Computed values

Compound & Symmetry & Case & Theory & Remark & Result \\
\hline
BaTi₃Ga₅ & P4/mmm, no. 123 & - & r²SCAN & the magnetic order is undecided & largest atom-resolved magnetic moment 1.04 Bohr magnetons; magnetisation μ0M 0.10 T; unsigned degree of spin polarisation at EF 7 %; energy by which FM order is favored over the best competing order 0.0 meV per magnetic atom \\
Li₂VMo₃N₆ & Cm, no. 8 & - & GGA-PBEsol & - & computed energy band gap 0.00 eV \\
LaCo4Al & Cmmm & - & r²SCAN & - & total magnetic moment per atom 0.00 μB/atom \\
Ti₃AlP₄ & P6₃/mmc, no. 194 & - & r2SCAN+rVV10 & the magnetic order is undecided & largest atom-resolved magnetic moment 0.57 Bohr magnetons; magnetisation μ0M 0.00 T; unsigned degree of spin polarisation at EF 0.00 %; energy by which FM order is favored over the best competing order -1 meV per magnetic atom \\
PtV4N3 & P63/mmc & - & r²SCAN & - & bulk modulus B0 260 GPa \\
BiFeSiO₅ & C2/c, no. 15 & (100) facet & r²SCAN & - & surface energy per unit area 0.36 J m⁻² \\
Ba₃TeS₂ & Pnma, no. 62 & (210) facet & r²SCAN & - & surface energy per unit area 0.31 J m⁻² \\
In2BiSb & Cmmm & (010) surface & r2SCAN+rVV10 & perhaps lowered by a distortion & surface energy per unit area 0.37 J m⁻² \\
HfTaW₂ & R3m, no. 160 & - & a learned potential, quasi-harmonic to first order, on a structure that the potential relaxed and DFT didn't & - & average linear thermal expansion coefficient at 300 K (machine-learning potential) 4.8 ppm/K; MLIP-predicted mean CLTE, 300 K to 1000 K 5.0 ppm/K; average Grüneisen parameter at 300 K from a machine-learning potential 1.45; thermal pressure coefficient at 300 K from a machine-learning potential 3.16 MPa/K; lattice thermal expansion coefficient (1/a)(da/dT) at 300 K with an ML potential 5.1 ppm/K; linear thermal expansion coefficient along the b axis at 300 K from a machine-learned potential 5.1 ppm/K \\
LiBC₂O₆ & C2, no. 5 & - & G0W0 with the Bethe-Salpeter equation (from r2SCAN) & - & lowest G₀W₀-BSE excitation energy at Q = 0 6.61 eV; computed exciton binding energy included in the optical gap 3.96 eV \\
Li₆MgI₈ & Fm3̄m, no. 225 & - & r²SCAN & - & computed energy band gap 4.15 eV \\
Bi₂O₂(SO₃) & P1̄, no. 2 & - & r2SCAN+rVV10 & - & crystal density 8.01 g cm⁻³; energy relative to the most stable decomposition products 61 meV/atom; atomisation energy per atom 4.22 eV/atom \\
YCuO₃ & R3̄c, no. 167 & - & r2SCAN+U & - & crystal density 6.24 g cm⁻³; energy relative to the most stable decomposition products 113 meV/atom \\
CoSnF₇ & P1̄, no. 2 & - & r2SCAN+U+rVV10 & - & E_f -2.39 eV/atom \\
Al₂WN₄ & R3̄, no. 148 & - & r²SCAN & - & computed energy band gap 3.06 eV \\
MgCoS₂ & P6₃/mmc, no. 194 & - & r2SCAN+rVV10 & - & largest atom-resolved magnetic moment 2.45 Bohr magnetons; magnetisation μ0M 0.00 T; energy by which FM order is favored over the best competing order -39 meV per magnetic atom \\